First-principles data

* amorphous HfO2 on monolayer WS2, S atom (bonded to 3 W at 2.37 to 2.38 Å; 3.2 Å from the defect's centre; 1.4 Å into the monolayer WS2 from the other interface) at an S vacancy (charge -1; spin moment 1 μB; 1.5 Å into the monolayer WS2 from the interface) in a stack: PBEsol ΔSCF on HSE06+D3(BJ) geometries (remark: atoms' shifts narrowly missed their lab check; one small model of the interface; the mean of any spin-split line) S 2p core-level shift vs. the average line in pristine monolayer WS2 -0.55 eV
* Ni2AuSn4 (space group R-3m, no. 166): r2SCAN meta-GGA (remark: not checked against measurements) Sn-s fraction of the projected DOS at the Fermi energy 14 %, Sn p contribution to the projected density of states at the Fermi level 43 %
* amorphous 2:3:1 indium-gallium-zinc oxide, O atom (bonded to 2 Ga and 1 Zn; 2.88 Å from the defect) at an O vacancy holding two H (charge 0; as two H on metals; the missing O was bonded to 1 In and 2 Ga; nearest metals In at 1.9 Å, Ga at 2.0 Å, Ga at 2.5 Å, Ga at 3.2 Å and Ga at 3.6 Å): LAK on r2SCAN geometries (remark: such values missed their lab check; a learned potential made the glass; includes a lasting rearrangement of the glass) electric quadrupole coupling constant C_Q of the O-17 nucleus 4.78 MHz
* HfC (space group Fm-3m, no. 225), Cd_{i} migration: PBEsol on r2SCAN geometries (remark: not checked against measurements) 3D migration barrier 3.25 eV, highest saddle-point energy along the Cd diffusion path relative to bulk Cd 12.16 eV, relative energy of the true interstitial configuration, referenced to the most stable configuration with the atom on a host site 1.97 eV, direct interstitial hopping barrier (no intermediate substitutional configuration) 1.29 eV
* unsupported 8-cation-layer HfO2 (011) slab cleaved from the centrosymmetric orthorhombic Pbcn phase, indices for (a, b, c) = (4.9, 5.7, 5.2) Å, 3 H2O(ads) per 38 Å² on each side: r2SCAN+rVV10 (remark: not checked against measurements; sensitive to the arrangement of H; the k-mesh can miss a band edge) E_vac − E_CBM(bulk) averaged over both faces 1.33 eV
* In dangling bond (backed by two P and one O) with added OH near the interface of Al2O3 on In-terminated InP(001), InP side, 0.4 Å from interface 1, i.e. the upper (001) face of InP with cation termination meeting Al2O3: r2SCAN meta-GGA (remark: one site in one model; includes a wider rearrangement of the stack; the site was built around H, so may be tight; a lower structure may be missing; the passivant also bonds to other atoms; not checked against measurements) ΔE of passivation with O2 and H2 molecular references at EF = E_midgap(InP), negative = exothermic -3.22 eV, passivation reaction energy (negative if exothermic) from H2O, releasing 1/2 H2, Fermi level at mid-gap of InP -0.73 eV
* pristine (111) facet of Au, ordered monolayer of the carboxylic acid C13H23F3O2 (R-COOH → RCOO* + ½ H2, R = 12,12,12-trifluorododecyl), molecules packed at 3.92 per nm², 2 to a cell: optB88-vdW on rev-vdW-DF2 geometries (remark: not checked against measurements; noisy by about 0.05 eV; without the herringbone reconstruction) bare-surface work function Φ0 5.51 eV
* AlN (space group F-43m), (100) surface, 19.7 Å slab, relaxed in the 1×1 cell, cut between atomic planes 1.09 Å apart, with N outermost on one side and Al on the other: r2SCAN meta-GGA (remark: may depend on the slab's thickness) WF (on the side cut with N outermost) 6.95 eV, WF (on the side cut with Al outermost) 5.16 eV
* diamond cubic Si, Sn–Pt defect pair (Sn_{Si}–Pt_{Si}), charge 0, atom: Si with 3 Si at 2.32 to 2.36 Å and 1 Pt at 2.33 Å, 2.3 Å from the defect: PBEsol ΔSCF on r2SCAN geometries (remark: such values missed their lab check; the ground state's spin is unsure; one k-point can split like atoms by about 0.3 eV; the frozen core may make Si's shifts 10 to 20% too large) binding-energy shift of the Si 2p photoemission peak from its position in the defect-free material -0.58 eV
* AlN with dual cation substitution by Be (8.33%) and Ge (8.33%) in the layered-hexagonal (h-BN-type) phase, layers held planar, zero stress, one Al40Be4Ge4N48 special quasirandom structure (SQS): r2SCAN meta-GGA (remark: not checked against measurements) cell length a 3.252 Å, c 4.224 Å
* (Ca, W) co-doped monoclinic HfO2 (P21/c) with 3.12% Ca and 3.12% W on the cation sites, zero stress, one Hf30CaWO64 special quasirandom structure (SQS): r2SCAN+rVV10 mass per unit volume 9.998 g/cm³, effective frequency of the polar lattice vibrations 341 1/cm
* gallium vacancy near the interface of Al2O3 with the As-terminated (001) surface of In0.5Ga0.5As, 2.4 Å deep in In0.5Ga0.5As, measured from interface 1 (upper As-terminated (001) face of In0.5Ga0.5As against Al2O3), 4 As neighbours: r2SCAN meta-GGA (remark: one site in one model; one charge is only metastable; the defect moves or rebonds away from this site; includes a wider rearrangement of the stack; not converged with the cell's size; a lower state of another sort isn't counted; the same calculation in HSE06 missed its lab check) defect transition level (+1/0) above EV of In0.5Ga0.5As 0.53 eV
* bare Ta(110), N atom (bonded to 2 C and Si, and to Ta of the surface) of intact adsorbed SiMe3(NMe2), coverage 0.81 per nm²: RPBE ΔSCF on r2SCAN+rVV10 geometries (remark: its lab check passed, but had no case like this) N 1s core-level binding energy relative to EF (calibrated against one experimental peak) 399.70 eV
* 4H-SiC, C–As defect pair (C_{Si}–As_{Si}), 4H polytype, charge +1, on the Si site with 4 C at 1.88 to 1.89 Å, atom: Si with 4 C at 1.86 to 1.95 Å, 3.1 Å from the defect: r2SCAN ΔSCF (remark: such values missed their lab check; the frozen core may make Si's shifts 10 to 20% too large) silicon 2p core-electron binding energy minus its value at the same site in the defect-free lattice 0.46 eV, Si 2p core-level binding energy shift relative to the average over Si sites in the perfect crystal 0.44 eV, initial-state contribution to the Si 2p core-level shift relative to the same site in the perfect crystal 0.48 eV, final-state contribution to the Si 2p core-level shift relative to the same site in the perfect crystal -0.02 eV
* hafnium on the aluminum site near the interface of a-HfO2 on a-Al2O3, site in the amorphous Al2O3 film, 0.4 Å off interface 1, CN = 5 (O): HSE06 hybrid DFT (remark: one site in one model) net spin moment of the cell at charge -1 0.00 Bohr magnetons, shortest bond length of the Hf atom, to O, charge state -1 2.054 Å, net atomic charge on the Hf atom from IAO population analysis, charge state -1 1.08 e
* wurtzite ZnO, interstitial N, q = +1, 2 unpaired spins: HSE06 hybrid DFT (remark: from a small supercell, whose images affect the defect strongly) on-site force constant of N along the softest direction 1.9 eV/Å², intermediate principal value of the onsite force-constant tensor Φii of the nitrogen atom 8.5 eV/Å², largest eigenvalue of the on-site force-constant matrix of N 68.1 eV/Å²